Calculated properties

| crystal | symmetry | case | method | remark | result |
|---|---|---|---|---|---|
| AuAg₃ intermetallic | Cmcm, no. 63 | (010) surface plane, film thickness 9.9 Å | PBEsol | doubtful | D(E) averaged from about 0.2 eV below to about 0.2 eV above E_F 0.302 states/eV per atom |
| RuAgCu2 | P3m1 | (11-20) surface, 8.0 Å film | r²SCAN | - | D(E) averaged from about 0.2 eV below to about 0.2 eV above E_F 0.580 states/eV per atom; spin polarization ratio near the Fermi energy -2.63 % |
| BaIrPdIn₂ intermetallic | P4/nmm, no. 129 | (100) surface plane, film thickness 9.3 Å | HSEsol+SOC | - | D(E) averaged from about 0.2 eV below to about 0.2 eV above E_F 0.455 states/eV per atom |
| InSb₂Se | R3m, no. 160 | - | r²SCAN | - | D(E) averaged from about 0.2 eV below to about 0.2 eV above E_F 0.380 states/eV per atom; mean Fermi speed 5.991 10⁵ m/s |
| Ta₂TiGe₃Si₃ | C2, no. 5 | - | r²SCAN | - | D(E) averaged from about 0.2 eV below to about 0.2 eV above E_F 0.240 states/eV per atom |
| cobalt gallium germanide (CoGaGe) | F4̄3m, no. 216 | (110) surface plane, film thickness 9.8 Å | r²SCAN | - | D(E) averaged from about 0.2 eV below to about 0.2 eV above E_F 0.633 states/eV per atom |
| V₇Sn intermetallic | I4/mmm, no. 139 | (100) surface plane, film thickness 4.3 Å | HSE06 | - | D(E) averaged from about 0.2 eV below to about 0.2 eV above E_F 0.621 states/eV per atom |
| Ir4CoAl5 | P4/mmm | - | PBEsol | - | D(E) averaged from about 0.2 eV below to about 0.2 eV above E_F 0.229 states/eV per atom; spin polarization ratio near the Fermi energy 2.98 %; Hill shear modulus 129.8 GPa; isotropic Young's modulus in the Voigt–Reuss–Hill (VRH) scheme 328.8 GPa; stiffness matrix element C11 389.3 GPa; stiffness matrix element C12 154.4 GPa |
| Sc₄BBr₃Cl₂ | C2/m, no. 12 | - | PBEsol | - | D(E) averaged from about 0.2 eV below to about 0.2 eV above E_F 0.442 states/eV per atom; Hill shear modulus 24.69 GPa; isotropic Young's modulus in the Voigt–Reuss–Hill (VRH) scheme 59.58 GPa; Poisson's ratio (Voigt–Reuss–Hill average) 0.206; longitudinal sound velocity v_l (polycrystalline) 4.176 km/s; polycrystalline shear wave velocity 2.541 km/s |
| Sc₅Ag₄Al intermetallic | P4/mmm, no. 123 | (110) surface plane, film thickness 4.8 Å | LDA | - | D(E) averaged from about 0.2 eV below to about 0.2 eV above E_F 1.382 states/eV per atom |
| RuIn3 | Pnma | (100) surface, 3.6 Å film | r²SCAN | doubtful | D(E) averaged from about 0.2 eV below to about 0.2 eV above E_F 0.420 states/eV per atom |
| lanthanum copper phosphide (La₂Cu₆P₃) | P6̄2m, no. 189 | (101̄0) surface plane, film thickness 18.5 Å | LDA | - | D(E) averaged from about 0.2 eV below to about 0.2 eV above E_F 0.380 states/eV per atom |
| CoAu5 | - | (101) film, about 11 Å thick ({331} on the underlying cubic axes), with Ni for the outermost Au | HSE12 | - | D(E) averaged from about 0.2 eV below to about 0.2 eV above E_F 0.237 states/eV per atom; spin polarization ratio near the Fermi energy -5.41 %; largest atomic spin magnetic moment 2.501 Bohr magnetons |
| Ni₈Al intermetallic | I4/mmm, no. 139 | - | HSE06 | - | D(E) averaged from about 0.2 eV below to about 0.2 eV above E_F 0.292 states/eV per atom; spin polarization ratio near the Fermi energy -27.56 %; largest atomic spin magnetic moment 0.793 Bohr magnetons |
| Ti₂Nb₂In intermetallic | - | (010)-oriented film, slab thickness of about 11 Å, indexed in the ordered cell, In atoms nearest the surface replaced with Al | r²SCAN | doubtful: the cells may be in different spin or electronic states, so their differences needn't come from the stated change | D(E) averaged from about 0.2 eV below to about 0.2 eV above E_F 0.848 states/eV per atom |
| V₂Mn₃Al intermetallic | P4/mmm, no. 123 | - | r²SCAN+rVV10 | doubtful | D(E) averaged from about 0.2 eV below to about 0.2 eV above E_F 0.417 states/eV per atom; spin polarization ratio near the Fermi energy 25.51 %; largest atomic spin magnetic moment 3.108 Bohr magnetons |
| iridium monoboride | Pnma, no. 62 | - | SCAN+rVV10 | - | D(E) averaged from about 0.2 eV below to about 0.2 eV above E_F 0.098 states/eV per atom |
| SnNbS₂Se₂ | C2/m, no. 12 | two-dimensional structure, N = 2 layers | HSE06+D3(BJ) | - | D(E) averaged from about 0.2 eV below to about 0.2 eV above E_F 0.268 states/eV per atom |
| Ru₅Rh intermetallic | P6̄m2, no. 187 | (112̄0) surface plane, film thickness 5.4 Å | r²SCAN | - | D(E) averaged from about 0.2 eV below to about 0.2 eV above E_F 1.380 states/eV per atom |
| PtPd₄Cu₄ intermetallic | I4/mmm, no. 139 | - | LDA | - | D(E) averaged from about 0.2 eV below to about 0.2 eV above E_F 0.791 states/eV per atom |
| CuZnAs | P-3m1 | - | r²SCAN | - | D(E) averaged from about 0.2 eV below to about 0.2 eV above E_F 0.237 states/eV per atom |
| Sn2HgBi2 | P4/mbm | (100) surface, 8.6 Å film | PBEsol | doubtful | D(E) averaged from about 0.2 eV below to about 0.2 eV above E_F 0.475 states/eV per atom |
| CoSn4 | Ccce | - | PBEsol | - | D(E) averaged from about 0.2 eV below to about 0.2 eV above E_F 0.434 states/eV per atom |
| IrNi3CuAl5 | P4mm | (110) surface, 8.2 Å film | PBEsol | - | D(E) averaged from about 0.2 eV below to about 0.2 eV above E_F 0.459 states/eV per atom |